At the harmonic transition-state theory on RPBE//rev-vdW-DF2 level, the loss of one H atom from adsorbed N₂H₄ to the Ru(0001) surface, leaving NH₂NH* and H*, at an oxygen precoverage of 11.8 atoms per nm² (1.02 nm² cell) shows a log10 of the rate constant of the forward reaction in s⁻¹ at 200 °C of -1.3, a log10 of the rate constant of the forward reaction in s⁻¹ at 300 °C of 1.2, a log10 of the rate constant of the forward reaction in s⁻¹ at 400 °C of 3.1 and a lg(k<sub>rev</sub>/s⁻¹) at 300 °C, site-normalised, unit coverages of 5.2.
At the harmonic transition-state theory on r2SCAN+rVV10//rev-vdW-DF2 level, the reaction Al(dmap)(CH3)* → Al(dmap)* + CH3* on Al/Ni-terminated NiAl(110) (dmap: 1-dimethylamino-2-propoxide) (remark: the same calculation in rev-vdW-DF2 missed its lab check on barriers) shows a log10 of the rate constant of the forward reaction in s⁻¹ at 200 °C of 0.6, a log10 of the rate constant of the forward reaction in s⁻¹ at 300 °C of 2.8, a log10 of the rate constant of the forward reaction in s⁻¹ at 400 °C of 4.4 and a lg(k<sub>rev</sub>/s⁻¹) at 300 °C, site-normalised, unit coverages of 8.1.
According to harmonic transition-state theory on RPBE//rev-vdW-DF2, the reaction TiCpCl3* + SiI3* → TiCpCl2* + SiClI3* on Si-terminated C54-TiSi2(111) (remark: DFT didn't follow the whole path; further bonds break past the saddle) has a log10 of the forward reaction rate per site in s⁻¹ at unit coverages and 200 °C of -5.5, a log10 of the forward reaction rate per site in s⁻¹ at unit coverages and 300 °C of -2.6, a log10 of the forward reaction rate per site in s⁻¹ at unit coverages and 400 °C of -0.4 and a lg(k<sub>rev</sub>/s⁻¹) at 300 °C, site-normalised, unit coverages of 6.2.
According to harmonic transition-state theory on rev-vdW-DF2, the reaction Al(C2H5)3* → Al(C2H5)2* + C2H5* on Al/Rh-terminated RhAl(110) (remark: this method missed its lab check on barriers) has a log10 of the rate constant of the forward reaction in s⁻¹ at 200 °C of 10.1, a log10 of the rate constant of the forward reaction in s⁻¹ at 300 °C of 10.5, a log10 of the rate constant of the forward reaction in s⁻¹ at 400 °C of 10.8, a lg(k<sub>rev</sub>/s⁻¹) at 300 °C, site-normalised, unit coverages of 8.5 and a log10 of the reactive sticking coefficient at 300 °C of 0.0.
According to harmonic transition-state theory on optB88-vdW//rev-vdW-DF2, the reaction NH3* + F* → NH2* + HF* on Mo(321) (remark: the same calculation in rev-vdW-DF2 missed its lab check on barriers) has a log10 of the forward reaction rate per site in s⁻¹ at unit coverages and 200 °C of 0.6, a log10 of the forward reaction rate per site in s⁻¹ at unit coverages and 300 °C of 2.6, a log10 of the forward reaction rate per site in s⁻¹ at unit coverages and 400 °C of 4.0 and a lg(k<sub>rev</sub>/s⁻¹) at 300 °C, site-normalised, unit coverages of 9.8.
According to harmonic transition-state theory on r2SCAN+rVV10//rev-vdW-DF2, the reaction Al(N(CH3)2)(Me-amd)* → Al(N(CH3)2)* + Me-amd* on Al/Co-terminated CoAl(110) (Me-amd: N,N'-dimethylacetamidinate) (remark: the same calculation in rev-vdW-DF2 missed its lab check on barriers; the slab's lower magnetic state isn't used) has a log10 of the rate constant of the forward reaction in s⁻¹ at 200 °C of 6.9, a log10 of the rate constant of the forward reaction in s⁻¹ at 300 °C of 7.7, a log10 of the rate constant of the forward reaction in s⁻¹ at 400 °C of 8.3 and a lg(k<sub>rev</sub>/s⁻¹) at 300 °C, site-normalised, unit coverages of 8.0.
According to harmonic transition-state theory on RPBE//rev-vdW-DF2, the reaction CHCC* → CH* + C2* on Mo/Si-terminated tetragonal MoSi2(110) (remark: the saddle has no imaginary mode on a rigid slab; a much lower path may exist) has a log10 of the rate constant of the forward reaction in s⁻¹ at 200 °C of -1.6, a log10 of the rate constant of the forward reaction in s⁻¹ at 300 °C of 0.8, a log10 of the rate constant of the forward reaction in s⁻¹ at 400 °C of 2.5 and a lg(k<sub>rev</sub>/s⁻¹) at 300 °C, site-normalised, unit coverages of -6.5.
At the harmonic transition-state theory on RPBE//rev-vdW-DF2 level, the reaction Ti(CH3CH(CH3)O)3(CH3C(CH3)O)* → Ti(CH3CH(CH3)O)3* + CH3C(CH3)O* on Al-terminated Al3Ti(110) shows a log10 of the rate constant of the forward reaction in s⁻¹ at 200 °C of 3.8, a log10 of the rate constant of the forward reaction in s⁻¹ at 300 °C of 5.5, a log10 of the rate constant of the forward reaction in s⁻¹ at 400 °C of 6.7 and a lg(k<sub>rev</sub>/s⁻¹) at 300 °C, site-normalised, unit coverages of 3.9.
According to harmonic transition-state theory on r2SCAN+rVV10//rev-vdW-DF2, the reaction Ti(N(CH3)2)2Cl2* + H* → Ti(N(CH3)2)Cl2* + HN(CH3)2* on N/Ti-terminated TiN(100) (remark: the same calculation in rev-vdW-DF2 missed its lab check on barriers; the saddle is only one stage's, and another may be higher; DFT didn't follow the whole path) has a log10 of the forward reaction rate per site in s⁻¹ at unit coverages and 200 °C of -3.0, a log10 of the forward reaction rate per site in s⁻¹ at unit coverages and 300 °C of -0.1, a log10 of the forward reaction rate per site in s⁻¹ at unit coverages and 400 °C of 2.0 and a lg(k<sub>rev</sub>/s⁻¹) at 300 °C, site-normalised, unit coverages of 5.8.
At the harmonic transition-state theory on RPBE//rev-vdW-DF2 level, the reaction Ta(NH2)Br2* → Ta(NH2)Br* + Br* on N-terminated ε-TaN(10-11) shows a log10 of the rate constant of the forward reaction in s⁻¹ at 200 °C of 11.9, a log10 of the rate constant of the forward reaction in s⁻¹ at 300 °C of 11.9, a log10 of the rate constant of the forward reaction in s⁻¹ at 400 °C of 11.9 and a lg(k<sub>rev</sub>/s⁻¹) at 300 °C, site-normalised, unit coverages of 5.9.
According to harmonic transition-state theory on rev-vdW-DF2, loss of one H atom from adsorbed CH<sub>2</sub>OH to the surface, forming HCHO* and H*, on Al-terminated Al<sub>3</sub>Ta(110) (remark: this method missed its lab check on barriers) has a log10 of the rate constant of the forward reaction in s⁻¹ at 200 °C of 7.9, a log10 of the rate constant of the forward reaction in s⁻¹ at 300 °C of 8.7 and a log10 of the rate constant of the forward reaction in s⁻¹ at 400 °C of 9.3.
At the harmonic transition-state theory on optB88-vdW//rev-vdW-DF2 level, the reaction Co(Me-amd)* + H* → Co* + HMe-amd* on Co/Si-terminated CoSi(100) (HMe-amd: N,N'-dimethylacetamidine, Me-amd: N,N'-dimethylacetamidinate) (remark: the same calculation in rev-vdW-DF2 missed its lab check on barriers; the saddle is only one stage's, and another may be higher; DFT didn't follow the whole path) shows a log10 of the forward reaction rate per site in s⁻¹ at unit coverages and 200 °C of -4.4, a log10 of the forward reaction rate per site in s⁻¹ at unit coverages and 300 °C of -1.3, a log10 of the forward reaction rate per site in s⁻¹ at unit coverages and 400 °C of 0.9 and a lg(k<sub>rev</sub>/s⁻¹) at 300 °C, site-normalised, unit coverages of 7.2.
According to harmonic transition-state theory on r2SCAN+rVV10//rev-vdW-DF2, the reaction cyclo[C(CH2CH3)CH2CH2CHCH]* → EtCpH* + H* on Rh(111) (EtCpH: 1-ethylcyclopentadiene) (remark: the same calculation in rev-vdW-DF2 missed its lab check on barriers; the slab's lower magnetic state isn't used) has a log10 of the rate constant of the forward reaction in s⁻¹ at 200 °C of 9.8, a log10 of the rate constant of the forward reaction in s⁻¹ at 300 °C of 10.3, a log10 of the rate constant of the forward reaction in s⁻¹ at 400 °C of 10.7 and a lg(k<sub>rev</sub>/s⁻¹) at 300 °C, site-normalised, unit coverages of 5.7.
According to harmonic transition-state theory on RPBE//rev-vdW-DF2, the reaction CH3NH2* → CH2NH2* + H* on Si-terminated CoSi2(111) has a log10 of the rate constant of the forward reaction in s⁻¹ at 200 °C of -4.1, a log10 of the rate constant of the forward reaction in s⁻¹ at 300 °C of -1.3, a log10 of the rate constant of the forward reaction in s⁻¹ at 400 °C of 0.6, a lg(k<sub>rev</sub>/s⁻¹) at 300 °C, site-normalised, unit coverages of 5.2 and a log10 of the reactive sticking coefficient at 300 °C of -13.5.
According to harmonic transition-state theory on optB88-vdW//rev-vdW-DF2, scission of BN* to B* + N* on MnP-structured RhSi(011) with Si termination (axes b < a < c) (remark: the same calculation in rev-vdW-DF2 missed its lab check on barriers) has a log10 of the rate constant of the forward reaction in s⁻¹ at 200 °C of -17.3, a log10 of the rate constant of the forward reaction in s⁻¹ at 300 °C of -12.0, a log10 of the rate constant of the forward reaction in s⁻¹ at 400 °C of -8.3 and a lg(k<sub>rev</sub>/s⁻¹) at 300 °C, site-normalised, unit coverages of 6.7.
At the harmonic transition-state theory on optB88-vdW//rev-vdW-DF2 level, RuH<sub>2</sub>(PF<sub>3</sub>)<sub>4</sub>(a) → RuH<sub>2</sub>(PF<sub>3</sub>)<sub>3</sub>(a) + PF<sub>3</sub>(a) at the Al-terminated RuAl(100) surface (remark: the same calculation in rev-vdW-DF2 missed its lab check on barriers; only an estimate, as no saddle converged) shows a log10 of the rate constant of the forward reaction in s⁻¹ at 200 °C of 13.0, a log10 of the rate constant of the forward reaction in s⁻¹ at 300 °C of 13.1, a log10 of the rate constant of the forward reaction in s⁻¹ at 400 °C of 13.1 and a log10 of the reactive sticking coefficient at 300 °C of 0.0.
According to harmonic transition-state theory on RPBE//rev-vdW-DF2, the elementary reaction chain-C6* → CCCCC* + C* over Ir(211) (chain-C6: a chain of bare carbon atoms) (remark: a much lower path may exist) has a log10 of the rate constant of the forward reaction in s⁻¹ at 200 °C of 5.1, a log10 of the rate constant of the forward reaction in s⁻¹ at 300 °C of 6.7, a log10 of the rate constant of the forward reaction in s⁻¹ at 400 °C of 7.8 and a lg(k<sub>rev</sub>/s⁻¹) at 300 °C, site-normalised, unit coverages of -1.6.
At the harmonic transition-state theory on RPBE//rev-vdW-DF2 level, the dissociation of adsorbed CHC(O)CF(O)O into adsorbed CHC(O)CFO and O on Cu(111) shows a log10 of the rate constant of the forward reaction in s⁻¹ at 200 °C of 10.9, a log10 of the rate constant of the forward reaction in s⁻¹ at 300 °C of 11.3, a log10 of the rate constant of the forward reaction in s⁻¹ at 400 °C of 11.6 and a lg(k<sub>rev</sub>/s⁻¹) at 300 °C, site-normalised, unit coverages of 2.9.
According to harmonic transition-state theory on optB88-vdW//rev-vdW-DF2, the surface reaction Al(CH<sub>3</sub>)<sub>3</sub>(ads) + WCl<sub>5</sub>(ads) → Al(CH<sub>3</sub>)<sub>3</sub>Cl(ads) + WCl<sub>4</sub>(ads) on W(110) (remark: the same calculation in rev-vdW-DF2 missed its lab check on barriers; only an estimate, as no saddle converged) has a log10 of the forward reaction rate per site in s⁻¹ at unit coverages and 200 °C of 11.2, a log10 of the forward reaction rate per site in s⁻¹ at unit coverages and 300 °C of 11.6 and a log10 of the forward reaction rate per site in s⁻¹ at unit coverages and 400 °C of 11.9.
At the harmonic transition-state theory on optB88-vdW//rev-vdW-DF2 level, the bond-breaking step that turns adsorbed SiH<sub>3</sub>Cl into adsorbed SiH<sub>2</sub>Cl plus hydrogen adatom on Ni/Si-terminated NiSi(111) (remark: the same calculation in rev-vdW-DF2 missed its lab check on barriers; the saddle is mainly another motion than the bond's breaking) shows a log10 of the rate constant of the forward reaction in s⁻¹ at 200 °C of 9.3, a log10 of the rate constant of the forward reaction in s⁻¹ at 300 °C of 9.6, a log10 of the rate constant of the forward reaction in s⁻¹ at 400 °C of 9.9, a lg(k<sub>rev</sub>/s⁻¹) at 300 °C, site-normalised, unit coverages of -0.2 and a log10 of the reactive sticking coefficient at 300 °C of -1.9.
At the harmonic transition-state theory on r2SCAN+rVV10//rev-vdW-DF2 level, the reaction SiClI2* → SiClI* + I* on Si-terminated tetragonal WSi2(112) (remark: the same calculation in rev-vdW-DF2 missed its lab check on barriers) shows a log10 of the rate constant of the forward reaction in s⁻¹ at 200 °C of 12.2, a log10 of the rate constant of the forward reaction in s⁻¹ at 300 °C of 12.3, a log10 of the rate constant of the forward reaction in s⁻¹ at 400 °C of 12.3 and a lg(k<sub>rev</sub>/s⁻¹) at 300 °C, site-normalised, unit coverages of 7.0.
According to harmonic transition-state theory on rev-vdW-DF2, the surface reaction Al(C<sub>2</sub>H<sub>5</sub>)<sub>3</sub>* + CuCl* ⟶ Al(C<sub>2</sub>H<sub>5</sub>)<sub>3</sub>Cl* + Cu* on the Al-terminated (001) slab of θ-phase CuAl<sub>2</sub> (remark: this method missed its lab check on barriers; further bonds break past the saddle) has a log10 of the forward reaction rate per site in s⁻¹ at unit coverages and 200 °C of 6.7, a log10 of the forward reaction rate per site in s⁻¹ at unit coverages and 300 °C of 7.6 and a log10 of the forward reaction rate per site in s⁻¹ at unit coverages and 400 °C of 8.2.
According to harmonic transition-state theory on optB88-vdW//rev-vdW-DF2, CH<sub>3</sub>C(O)<sub>2</sub>CHC(CH<sub>3</sub>)O* → acac* + O* on the Co(0001) surface (acac: acetylacetonate) (remark: the same calculation in rev-vdW-DF2 missed its lab check on barriers) has a log10 of the rate constant of the forward reaction in s⁻¹ at 200 °C of 12.1, a log10 of the rate constant of the forward reaction in s⁻¹ at 300 °C of 12.3, a log10 of the rate constant of the forward reaction in s⁻¹ at 400 °C of 12.4 and a lg(k<sub>rev</sub>/s⁻¹) at 300 °C, site-normalised, unit coverages of 4.5.
At the harmonic transition-state theory on r2SCAN+rVV10//rev-vdW-DF2 level, Sc(CH<sub>3</sub>CH(CH<sub>2</sub>)CH<sub>3</sub>)Br<sub>2</sub>* + H* → ScBr<sub>2</sub>* + CH<sub>3</sub>CH(CH<sub>3</sub>)CH<sub>3</sub>* on the Al/Sc-terminated Al<sub>3</sub>Sc(111) surface (remark: the same calculation in rev-vdW-DF2 missed its lab check on barriers; the saddle is only one stage's, and another may be higher; DFT didn't follow the whole path) shows a log10 of the forward reaction rate per site in s⁻¹ at unit coverages and 200 °C of 4.8, a log10 of the forward reaction rate per site in s⁻¹ at unit coverages and 300 °C of 6.3, a log10 of the forward reaction rate per site in s⁻¹ at unit coverages and 400 °C of 7.3 and a lg(k<sub>rev</sub>/s⁻¹) at 300 °C, site-normalised, unit coverages of 7.1.